LDA run on NbTaLiKO6 (C2) (remark: doubtful: it includes the strain energy of another functional's geometry) finished: KLiTa2O6–KLiNb2O6 mixing energy (C2 endmembers as reference) = -1.816 meV/atom